First-principles data

According to LDA, Mg₄CaBa₅ (space group P4/mmm) has a calculated energy gap of 0.00 eV. According to r2SCAN, WTi₇O₁₆ (space group P1) has a magnetic moment of 0.08 Bohr magnetons per atom. At the AM05 level, Nb substituting for In in delafossite CuInO2 (space group R-3m) (14.3% Nb) (remark: doubtful: the moment doesn't fit the electron count, so bands are partly filled on this k-mesh) shows a total spin magnetic moment of the cell of 0.889 Bohr magnetons and a largest local spin magnetic moment μ_spin of 0.656 Bohr magnetons. According to LDA, GaRh₂V (space group I4/mmm) has an electronic density of states near the Fermi level (within about 0.2 eV) of 1.002 states/eV per atom, an average band velocity magnitude at E_F of 2.324 10⁵ m/s and a largest local spin magnetic moment μ_spin of 0.000 Bohr magnetons. According to PBEsol, AcCsS₂ (space group R3m) has a K_0 of 35 GPa. At the r2SCAN+rVV10 level, a neutral Ni-on-Si antisite defect (NiSi) in NiCoCaSi₂ (space group I4̄m2) (25-atom cell) shows an electronic density of states near the Fermi level (within about 0.4 eV) of 0.609 states/eV per atom. At the r2SCAN+rVV10 level, a (112̄0)-oriented PtRu surface (space group R3̄m) (8.1 Å film) (remark: doubtful: it includes the strain energy of another functional's geometry) shows a specific surface energy of 2.83 J/m^2. According to MS-B86bl, a (010)-oriented Mo₃Nb₂Ta surface (space group Amm2) (8.0 Å film) has an electronic density of states near the Fermi level (within about 0.2 eV) of 0.987 states/eV per atom. According to r2SCAN, the (100) surface of ScRhAu2 (space group I4/mmm) (7.8 Å film) has a specific surface energy of 1.71 J/m^2. At the r2SCAN level, a (112̄0)-oriented InAgSe₂ surface (space group P3m1) (6.4 Å film) shows a specific surface energy of 0.23 J/m^2. At the r2SCAN level, a thin film exposing the (100) face of Ag₄Mg₂Sr (about 11 Å thick (on the ordered crystal's own axes), with Au for the outermost Ag) shows a calculated energy gap of 0.00 eV. According to HSE06, Ga₂In₂PAs₃ (space group Cmm2) has a calculated maximum bandgap in the neighbourhood of the Fermi energy of 0.846 eV and a calculated energy of the lowest unoccupied state relative to the highest occupied state of 0.846 eV. According to r2SCAN, V₂Ni₂O₇ (space group C2) has a total spin magnetic moment of the cell of 12 Bohr magnetons and a largest local spin magnetic moment μ_spin of 1.665 Bohr magnetons. According to SCAN+rVV10, Ta on the Sc site (TaSc) in AgPt₂Sc (space group I4/mmm) (1 in 8) (remark: doubtful: it includes the strain energy of another functional's geometry) has a ΔE_sub of 1.35 eV. At the v2-sregTM level, a (110)-oriented InAgCa₂ surface (space group Fm3̄m) (10.5 Å film) shows an electronic density of states near the Fermi level (within about 0.2 eV) of 0.701 states/eV per atom. According to HSE06, a neutral vacant W site (VW) (next to 4 Ti and 4 W) in W₂TaTi (space group P3̄m1) (36-atom cell) has an electronic density of states near the Fermi level (within about 0.4 eV) of 0.836 states/eV per atom. At the vdW-DF level, C on the N site (CN) (5-fold site) in Sr₃Li₄Ge₂N₆ (space group C2/m) (1 in 18) shows a total spin magnetic moment of the cell of 1 Bohr magnetons and a largest local spin magnetic moment μ_spin of 0.490 Bohr magnetons. At the r2SCAN+rVV10 level, the (110) surface of La4AgAl (space group P4/mmm) (10.9 Å film) shows an electronic density of states near the Fermi level (within about 0.2 eV) of 1.193 states/eV per atom. At the r2SCAN level, Ge on the Ga site (GeGa) in Ga₂Co₅Fe (space group I4/mmm) (1 in 8) shows a unit-cell edge length a of 4.045 Å, a c lattice constant of 11.31 Å, an average of the 8 shortest interatomic distances from the doping site of 2.486 Å and a lattice volume change on a per-atom basis of -0.163 %. At the HSE06 level, Sc on the Mg site (ScMg) in GaOsNbMg (space group F4̄3m) (1 in 8) shows a calculated maximum bandgap in the neighbourhood of the Fermi energy of 0.699 eV and a calculated energy of the lowest unoccupied state relative to the highest occupied state of 0.000 eV. At the r2SCAN level, a (100)-oriented HfNi₂Ge₂ surface (space group P4/nmm) (5.6 Å film) shows a workfunction of 4.37 eV. According to PBEsol, a neutral Sr vacancy in BaSrGe2 (space group Pmc21) (32-atom cell, from the pure elements) has an E_form of 2.09 eV. According to r2SCAN, a (112̄0)-oriented Y₃Ca surface (space group P6̄m2) (5.4 Å film) has a specific surface energy of 0.91 J/m^2. At the r2SCAN level, GaSi₂P (space group I4̄2d) shows a ΔE_f of -0.07 eV atom⁻¹.